Crystal; Theory; Remark; Reaction energy (each species adsorbed separately) [eV]
COH* dissociation into OH* and C* on the Co/Si-terminated CoSi(100) surface; optB88-vdW//rev-vdW-DF2; "not checked against measurements; the surface itself rearranges"; -0.51